First-principles data

Compound; Space group; Case; Functional; Remark; ΔE with respect to the FM-initialized state [meV per V atom]
Al3VZr2; R-3m, No. 166; (10-10)-layered antiferromagnetic order; r²SCAN; doubtful: it includes the strain energy of another functional's geometry; -40.55
VMgO3; R-3, No. 148; without spin polarization; LDA; doubtful: it includes the strain energy of another functional's geometry; 70.13
VSnF5; Immm, No. 71; without spin polarization; HSE06; doubtful: it includes the strain energy of another functional's geometry; 1793
VZr3O; Cmcm, No. 63; (001)-layered antiferromagnetic order; LDA; doubtful: it includes the strain energy of another functional's geometry; 13.55
V2ZrSe4Te2; P3m1, No. 156; (10-10)-layered antiferromagnetic order; mBEEF; doubtful: it includes the strain energy of another functional's geometry; 46.73
HfVS4; I-4, No. 82; (001)-layered antiferromagnetic order; r²SCAN; doubtful: it includes the strain energy of another functional's geometry; 22.76
VW3S7Te; P3m1, No. 156; without spin polarization; TM; doubtful: it includes the strain energy of another functional's geometry; 69.15
VPbO3; P21/m, No. 11; without spin polarization; optB88-vdW; doubtful: it includes the strain energy of another functional's geometry; 227.2
VBr3; C2/m; spins alternating (100) planes; SOGGA11; doubtful: it includes the strain energy of another functional's geometry; -6.70
Pt2VHfSe8; P2/m, No. 10; (010)-layered antiferromagnetic order; HSE06+D3(BJ); doubtful: it includes the strain energy of another functional's geometry; 37.81
SnV2S6; C2/m; no spin; LDA; doubtful: it includes the strain energy of another functional's geometry; -55.89
VOBr2; Immm, No. 71; without spin polarization; LDA; doubtful: it includes the strain energy of another functional's geometry; -11.17
TiAl3-type Pt3V; -; (101)-layered antiferromagnetic order; r²SCAN; doubtful: it includes the strain energy of another functional's geometry; 64.42
VAu2BaSe4; I222, No. 23; (001)-layered antiferromagnetic order; HSE06; doubtful: it includes the strain energy of another functional's geometry; -5.36
VSrF6; R-3m, No. 166; (0001)-layered antiferromagnetic order; optB88-vdW; doubtful: it includes the strain energy of another functional's geometry; 4.20
A15 GaV3; Pm-3n, No. 223; without spin polarization; r²SCAN; doubtful: it includes the strain energy of another functional's geometry; 11.60
Ta5VPt2; P-4m2; no spin; WC; doubtful: it includes the strain energy of another functional's geometry; 3.45
VIn2F6; C2/m, No. 12; (001)-layered antiferromagnetic order; BEEF-vdW; doubtful: it includes the strain energy of another functional's geometry; -2.37
VK2Br6; Fm-3m, No. 225; (001)-layered antiferromagnetic order; vdW-DF-cx; doubtful: it includes the strain energy of another functional's geometry; 28.99
Pt2VS2Se4; P-3m1, No. 164; (10-10)-layered antiferromagnetic order; LDA; doubtful: it includes the strain energy of another functional's geometry; 86.90
V2Pt2S6TeSe; P1; spins alternating (001) planes; r²SCAN; doubtful: it includes the strain energy of another functional's geometry; 70.59
VPt2SSe5; P3m1; spins alternating (10-10) planes; r²SCAN+rVV10; doubtful: it includes the strain energy of another functional's geometry; 41.76
VNb2ZrN4; P2/m, No. 10; without spin polarization; optB88-vdW; doubtful: it includes the strain energy of another functional's geometry; 70.15
VZrHfTe6; Cm, No. 8; (001)-layered antiferromagnetic order; rVV10; doubtful; 0.70
VHgS2; Pmc21, No. 26; without spin polarization; HSE06+D3(BJ); doubtful: it includes the strain energy of another functional's geometry; 253.1
Nb2VAlO8; Cm, No. 8; without spin polarization; r²SCAN; -; 1087
Pt2VS6; R-3, No. 148; (10-11)-layered antiferromagnetic order; LDA; doubtful: it includes the strain energy of another functional's geometry; 84.45
VKCs2Br6; Fm-3m, No. 225; without spin polarization; WC; -; 827.8
V2WS2Se4; P3m1, No. 156; without spin polarization; r²SCAN+D3(BJ); doubtful: it includes the strain energy of another functional's geometry; 170.6
Pt2V2Se7Te; P3m1, No. 156; (10-10)-layered antiferromagnetic order; HSE06+D3(BJ); doubtful: it includes the strain energy of another functional's geometry; -2.47
CdI2-type VTe2; -; (10-11)-layered antiferromagnetic order; MS-PBEl; doubtful: it includes the strain energy of another functional's geometry; -35.41
NbVS2Se2; P-3m1; no spin; PBEsol; doubtful: it includes the strain energy of another functional's geometry; 9.33